Calculated properties

At the RPBE//rev-vdW-DF2 level, the reaction Rh(Cp)* → Rh(cyclo[CCHCHCHCH])* + H* on Al/Rh-terminated RhAl(110) precovered with 4.9 AlCl per nm² (1.01 nm² cell) (remark: this method puts whole depositions too far uphill; an adsorbed state may be short-lived) shows a reaction energy with each species adsorbed separately of 1.11 eV.
At the r²SCAN+rVV10 on rev-vdW-DF2 geometries level, an ordered monolayer of the phosphonic acid C8H19O3P (R-PO(OH)2 → RPO3H* + ½ H2, R = octyl) on adsorbate-free ZrN(100) (3.82 molecules per nm², 2 per cell) (remark: not checked against measurements) shows a SAM formation energy per molecule vs the unfunctionalized surface and gas-phase precursor (negative if exothermic) of -4.76 eV and a bare-surface work function Φ0 of 2.29 eV.
At the harmonic transition-state theory on optB88-vdW//rev-vdW-DF2 level, (CH₃)₂NNH₂* → CH₃N(CH₂)NH₂* + H* on Ru(0001) at a precoverage of 1.3 COD per nm² (1.59 nm² cell, cod: 1,5-cyclooctadiene) (remark: the same calculation in rev-vdW-DF2 missed its lab check on clean surfaces' barriers; any barrier to entering the layer is left out; may be too fast, as any rise to the separated fragments isn't counted) shows a log10(reaction probability per collision from the gas) at 300 °C, site blocking by the layer ignored of 0.0.
According to r²SCAN on HSE06 geometries, Nb_Hf-Sr_Hf in monoclinic HfO₂ (P2₁/c) (charge -2, spin 1/2, about C1 symmetry, nucleus: O with 1 Hf at 1.98 Å, 1 Nb at 1.99 Å and 1 Sr at 2.43 Å, 1.99 Å from the atom with the most spin) (remark: the sign means little, as η is near 1) has a CQ(¹⁷O) of 2.02 MHz.
At the r²SCAN+rVV10 level, the band of the bend of GeH bonded to Ge and two Si (2 modes per cell) at the reacting site after the step GeH4(g) → GeH3* + H* (at two bonded surface atoms (bare Ge and bare Ge)) on (110)-oriented silicon with hydrogen surface termination outside the reaction site (1.3 nm² cell) (remark: not checked against measurements; the product may have lower forms) shows an out-of-plane IR intensity per cell of 1.0 km/mol.
At the r²SCAN+rVV10 level, the reaction Zr-O + NH3 → Zr-NH2 + H-O of one molecule with one Zr-O bond in ZrSiO₄ (amorphous) (at one 1.99 Å bond picked as typical, with the attacked Zr bonded to 6 O, and the leaving O to 3 Zr at angles of 107° and 119° to the bond, at the transition state) (remark: a learned potential made the glass; other bonds change too; the attacked bond doesn't fully break) shows an imag. freq. (rest of host fixed) of 847 1/cm, a distance of the departing oxygen atom from the attacked zirconium atom of 2.21 angstrom, a Zr(attacked)–N(molecule) distance of 2.38 angstrom, an interatomic distance between the reacting molecule's N and the migrating H of 1.34 angstrom and an internuclear distance r from the migrating H to the leaving-group O of 1.14 angstrom.
At the ωB97M-V/SMD//B3LYP-D4 level, the breaking of the Si-O bond in a cluster model of SiO₂, SiF₃-OSi(OH)₃, on reaction with H₃PO₄ in the aqueous phase (1 further explicit water, etchant at 1 mol/L, associative path) (remark: this method missed its lab check; no saddle was found, so a constrained structure stands in for it) shows a Gibbs free energy of the first transition state (Si-O bond formation) relative to the separated reactants at 25 °C of 17.5 kJ/mol.
At the LC-ωPBE-D3(BJ)/SMD//B3LYP-D4 level, the aqueous cleavage of the Si-H bond of SiH3-H by OH⁻ with N(CH3)4⁺ (3 further explicit waters, etchant at 1 mol/L, its parts already together, associative path) (remark: this method missed its lab check; the change with temperature is unreliable; rough, as its top isn't a saddle) shows a log10 of the per-bond transition state theory rate in s⁻¹ at 80 °C with 1 M preformed etchant complex of 4.3.
According to r²SCAN, Si_Al-Zr_Al in alpha-Al₂O₃ (R3̄c) (in its lowest form at each charge) (remark: not checked against measurements) has an Ω_rel for q = -2 with EF at the valence-band maximum of 26.9 Å^3, a relaxation volume in charge state -2 with the Fermi level at the conduction band minimum of 11.0 Å^3, a dΔE_f/dε for (001) in-plane biaxial strain (positive in tension), q = -2, εF = 0 at the VBM of -1080 meV/% and a slope of defect formation energy vs. tensile strain, uniaxial stress along [100], charge -2, Fermi level at the valence band edge of -381 meV/%.
At the binary-encounter-Bethe (BEB) theory on Hartree-Fock orbitals with an ωB97M-V threshold level, gaseous InMe2(nPr) (name: dimethyl(propyl)indium) (remark: this method missed its lab check) shows a maximum total electron ionization cross section σ_max of 18.5 Å².
According to RPBE + transition-state theory with a kT/h prefactor, an As dangling bond (back-bonds to one As, one Ga and one In) near Al₂O₃ on In₀.₅Ga₀.₅As(001) with an As-terminated surface (1.3 Å into the In0.5Ga0.5As from interface 1, the upper As-terminated (001) face of In0.5Ga0.5As against Al2O3, total charge 0, reaction: As-H → bare As + H on a nearby anion) (remark: one path at one site in one model; not checked against measurements) has a log10(kf/s⁻¹) with zero-point energy correction at 125 °C of -4.3 and a log10(kf/s⁻¹) with zero-point energy correction at 400 °C of 2.9.
According to HSE06, the point defect Co_Ti in anatase TiO₂ (I4₁/amd) (charge 0, spin 1/2, about C2v symmetry, nucleus: Ti with 6 O at 1.94 to 1.96 Å, 3.74 Å from the atom with the most spin, mean of 2 alike) (remark: hardly checked against measurements for such a metal; a lower, rearranged state exists) has a principal titanium-47 hyperfine parameter closest to zero of -1.64 MHz, an intermediate-magnitude principal value of the ⁴⁷Ti hyperfine tensor of -1.70 MHz, a principal value of A(⁴⁷Ti) with the largest magnitude of -2.74 MHz and a core-polarization (CP) term of the ⁴⁷Ti contact hyperfine interaction of 0.21 MHz.
At the HSE06 level, a Ge dangling bond (backed by three O) with P in place of the Ge near the interface of GeO2 on Ge(001) (3.6 Å into the amorphous GeO2 from interface 2) (remark: one site in one model; shallow levels aren't counted) shows a q for all EF within the Ge band gap of 0.00 e.
According to r²SCAN on HSE06 geometries, C_Si-Hf_Si in β-Si₃N₄ (charge +1, spin 1/2, about C1 symmetry, nucleus: Si with 4 N at 1.73 Å, 1.73 Å from the atom with the most spin) (remark: the isotropic part lacks core polarization) has a Fermi-contact hyperfine coupling a for silicon-29 of 31.0 MHz and an axial spin-dipolar term b of the ²⁹Si A-tensor (A∥ = a_iso + 2b) of 0.49 MHz.
At the ωB97X-D3(BJ) level, the MoI₄···CH₃CH(CH₃)OH reactant complex on the gas-phase protonolysis pathway to Mo(CH₃CH(CH₃)O)I3 + HI (triplet) shows a S_rel (298 K, 1 bar, separated reactants as zero) of -166.1 J/(mol K), a sum of Hirshfeld atomic charges Σq over the fragment from reactant 1 of -0.16 e and a Nα − Nβ on the first reactant fragment of 1.95.
At the HSE06 level, the point defect Bi_Zr in monoclinic ZrO₂ (charge 0, spin 1/2, about C1 symmetry, nucleus: O with 3 Zr at 2.16 to 2.24 Å and 1 Bi at 2.27 Å, 2.27 Å from the atom with the most spin) (remark: this charge is never the stable one) shows a smallest-magnitude principal value of the ¹⁷O hyperfine tensor of -35.3 MHz, a ¹⁷O principal hyperfine coupling constant (middle by magnitude) of -35.5 MHz, a ¹⁷O principal hyperfine coupling constant (largest in magnitude) of -104 MHz and a core-polarization contribution to the ¹⁷O isotropic hyperfine coupling constant of 19.1 MHz.
At the HSE06-D3(BJ)//r²SCAN+rVV10 level, the etch reaction LaCl3(s) + 2 HBr(g) → LaClBr2(g) + 2 HCl(g) of crystalline LaCl₃ (P63/m) (remark: only r2SCAN+rVV10 has a lab check's verdict) shows an overall reaction energy per atom removed of 3.50 eV.
At the G0W0@ωB97X-D3(BJ)//ωB97X-D3(BJ) level, gaseous Hf(OMe)4(py) (name: tetramethoxo(pyridine)hafnium) (remark: not checked against measurements) shows a BE of occupied level 19 (levels counted from the highest, degeneracies grouped) of 18.2 eV, a BE of occupied level 20 (levels counted from the highest, degeneracies grouped) of 21.1 eV, a BE of occupied level 21 (levels counted from the highest, degeneracies grouped) of 21.2 eV, a BE of occupied level 22 (levels counted from the highest, degeneracies grouped) of 24.6 eV, a BE of occupied level 23 (levels counted from the highest, degeneracies grouped) of 25.7 eV and a BE of occupied level 24 (levels counted from the highest, degeneracies grouped) of 29.3 eV.
According to HSE06 (partly with r²SCAN force constants) + T-matrix and Boltzmann transport, the point defect As_O in bixbyite In₂O₃ (Ia3̄) (charge +3, As relaxed off the site, like an interstitial beside a vacancy, no free-carrier scattering, 1e20 defects/cm³) (remark: the same calculation in r2SCAN missed its lab check on dopants that give free carriers) has a κL (300 K, defect mass perturbation only) of 12.5 W/(m K).
According to LAK on r²SCAN geometries, an O atom (neighbours Ga at 1.89 Å (which has 4 O), Zn at 1.93 Å (4 O), In at 2.02 Å (4 O); 3.0 Å from the defect) at an O vacancy with one H 4.1 Å away (charge 0; as H on metal; the missing O was bonded to 2 In, 1 Ga and 1 Zn; the metals nearest to the vacant site are In at 1.9 Å, In at 2.1 Å, Zn at 2.2 Å, Ga at 3.3 Å and Ga at 3.4 Å) in a-InGaZnO₄ (remark: a learned potential made the glass; it may ionize in a larger cell; this form is never the stable one in HSE06) has a s-channel spin population in the atom's projector augmented-wave sphere of 0.004 electrons and an on-site p spin magnetisation within the PAW radius of 0.056 electrons.
According to optB88-vdW//rev-vdW-DF2, CH₃NHCH* dissociation to CH₃NHC* + H* on the CoSi₂(110) surface exposing both Co and Si (remark: the same calculation in rev-vdW-DF2 missed its lab check) has an ETS − EIS, with the adsorbed reactant as initial state of 0.94 eV.
According to collision-limit rate theory on r²SCAN-D4//ωB97X-D3(BJ), the reaction of MoH₃Cl₂ with H₂ to form MoH₄Cl and HCl in the gas phase (remark: the same calculation in ωB97M-V missed its lab check on rates; no saddle was found, and the real rate may be far lower) has a log10 of an upper limit on the rate constant (cm³ molecule⁻¹ s⁻¹) at 100 °C in the high-pressure limit of -29.2, a log10 of an upper limit on the rate constant (cm³ molecule⁻¹ s⁻¹) at 200 °C in the high-pressure limit of -24.7, a log10 of an upper limit on the rate constant (cm³ molecule⁻¹ s⁻¹) at 300 °C in the high-pressure limit of -21.8 and a log10 of an upper limit on the rate constant (cm³ molecule⁻¹ s⁻¹) at 400 °C in the high-pressure limit of -19.7.
At the r²SCAN level, Ni occupying an Al site at the coincidence-site-lattice Σ5 (310)[001] symmetric tilt boundary in θ-CuAl₂ (substituting for Al 2.0 Å from the boundary plane, one solute atom per 0.91 nm²) (remark: not checked against measurements) shows a bulk-to-segregation-site energy difference for the solute, substitutional in bulk CuAl₂ as reference (negative = exothermic segregation) of -0.26 eV.
At the LAK ΔSCF on r²SCAN geometries level, an In atom (with a share of the trapped electrons; neighbours O at 2.10, 2.10 and 2.14 Å; nearest metal Zn at 2.59 Å; 3.96 Å from the defect) at interstitial H (charge -1; as a hydroxyl; nearest metals Zn at 2.6 Å, Zn at 2.6 Å, In at 2.6 Å, In at 2.8 Å and In at 2.8 Å) in amorphous mixed oxide of indium, gallium and zinc in the atomic proportions 2:1:3 (remark: not checked against measurements; a learned potential made the glass; it may ionize in a larger cell; metals trap two of the electrons, and in HSE06 such forms are almost never as stable as charge +1; includes a lasting rearrangement of the glass; without the cell's charged background, about 0.2 eV higher per unit of positive charge) shows an indium 3d core-level binding energy minus its mean value in the film without defects of -0.89 eV.
According to DD-RSH-CAM, the point defect O_F in alpha-AlF₃ (remark: the carriers may be the host's own; a charge may not be stable; the host's gap may be too wide; this method missed its lab check) has a double donor level (+1/+2) above Ev of 2.82 eV and a double donor level (+1/+2) below Ec of 12.70 eV.
According to LDA, an antiparallel bilayer of Bi2Te3 sliding from AbCaB CbAcB to AbCaB AcBaC stacking (sites lettered from the bottom, anions in capitals) (remark: not checked against measurements) has a shear domain wall energy (Frenkel-Kontorova model) of 1.009 eV/nm, a γDW (tensile, Frenkel-Kontorova) of 1.671 eV/nm and a tensile domain wall thickness in the FK model of 4.53 nm.
At the G0W0@ωB97X-D3(BJ)//ωB97X-D3(BJ) level, gaseous Ga(OMe)3 (name: trimethoxogallium) (remark: not checked against measurements) shows a BE of occupied level 2 (levels counted from the highest, degeneracies grouped) of 11.0 eV, a BE of occupied level 3 (levels counted from the highest, degeneracies grouped) of 11.3 eV, a BE of occupied level 4 (levels counted from the highest, degeneracies grouped) of 12.0 eV, a BE of occupied level 5 (levels counted from the highest, degeneracies grouped) of 14.7 eV, a BE of occupied level 6 (levels counted from the highest, degeneracies grouped) of 14.8 eV and a BE of occupied level 7 (levels counted from the highest, degeneracies grouped) of 15.4 eV.
According to DD-RSH-CAM, the point defect Er_Hf in zircon-type HfSiO₄ (remark: a lower state may be missing; the carriers may be the host's own; a charge may not be stable; a further charge may be stable; this method missed its lab check) has a highest stable charge q of 1 e.
According to r²SCAN+rVV10, a C atom (in C2H6InO; bonded to 3 H and C) of the adsorbed product of the step O-InEt2* + H2O → O-InEt(OH)* + C2H6 (earlier: InEt3 binds at O-H and loses Et as C2H6) on hydroxyl-covered wurtzite-type ZnO(0001) bearing 5.6 bridge-bonded OH groups per square nanometer (coverage 0.92 per nm²) (remark: the slab has an unscreened polarization field; the product may have lower forms) has a length of the C–H bond of 1.09 angstrom, a C-C bond distance of 1.53 angstrom and a height h above the top non-H atom of the adsorbate-free slab of 4.0 angstrom.
According to r²SCAN-D4//ωB97X-D3(BJ), the Ti(CH₃)Cl₃···(CH₃)₂NNH₂ reactant complex on the gas-phase protonolysis pathway to Ti(CH₃N(CH₃)NH)Cl₃ + CH₄ (singlet) (remark: not checked against measurements) has a H(298 K) − ΣH(free reactants, 298 K) of -61.1 kJ/mol.
According to rev-vdW-DF2, the band of the symmetric C-H stretch of CH3 bonded to Si (2 modes per cell) at the reacting site after the step O-H* + SiMe3(NEt2) → O-SiMe2(NEt2)* + CH4 on a-SiO₂ (4.1 OH/nm²) (1.5 nm² cell) (remark: such values missed their lab check in r2SCAN+rVV10; one small patch, and a learned potential made the glass; the product may have lower forms) has an intensity-weighted average harmonic wavenumber of 2941 1/cm.
At the LDA level, Hf₀.₅Zr₀.₅O₂ (polar orthorhombic, Pca2_1) co-doped with Al on 6.25% and Ti on 3.12% of cation sites, with charge-compensating vacancies on 1.56% of the O sublattice (stress-free, one quasi-random Zr15Hf14Al2TiO63 cell, uniform polarization reversal through the tetragonal structure) (remark: the same calculation in r2SCAN+rVV10 missed its lab check; the tetragonal structure is distorted; real films switch at far lower fields) shows an intrinsic coercive field from the maximum slope of the switching path, forward of 9.6 MV/cm and an intrinsic coercive field from the maximum slope of the switching path, backward of 6.9 MV/cm.